## CaGeP2S6 (P1, no. 1)
r2SCAN meta-GGA results
computed band gap: 2.15 eV

## Be6S8Si (P-42m, no. 111), temperature: 300, mass of: Si, mass: 216.0
Boltzmann equation in PET-MAD, on a structure that the potential relaxed and DFT didn't, with Si's mass set to 216 results
share of the lattice thermal conductivity that is tunnelling between modes at 300 K by the Boltzmann equation in a learned potential, with one element's mass changed: 0.58 %
share of the heat-carrying phonons' scattering that is by four-phonon collisions at 300 K by the Boltzmann equation in a learned potential, with one element's mass changed: 3.0 %
free path beyond which half of the heat is carried at 300 K by the Boltzmann equation in a learned potential, with one element's mass changed: 245.9 nm
lattice thermal conductivity along a at 300 K by the Boltzmann equation in a learned potential, with one element's mass changed: 31.09 W/(m K)
lattice thermal conductivity along b at 300 K by the Boltzmann equation in a learned potential, with one element's mass changed: 31.09 W/(m K)
lattice thermal conductivity along c at 300 K by the Boltzmann equation in a learned potential, with one element's mass changed: 20.77 W/(m K)